| Compound | Space group | Theory | Bulk modulus B [GPa] |
|---|---|---|---|
| CaMn3Si4O12 | Im-3, no. 204 | r²SCAN+U | 257 |
| WIrBeB3 | Pmc2_1, no. 26 | r2SCAN meta-GGA | 269 |
| platinum tetrafluoride (PtF4) | Fdd2, no. 43 | r²SCAN+rVV10 | 51 |
| Ni6AlSe2 | I-4m2 | DFT (PBE) | 128 |
| Pd2Ga | Pnma | DFT (PBE) | 150 |
| Zr2O3S | P4/nmm | DFT (PBE) | 195 |
| Li4Mg3O5 | R-3m, no. 166 | r2SCAN meta-GGA | 125 |
| IrSiO4 | P-42_1m, no. 113 | DFT (PBE) | 266 |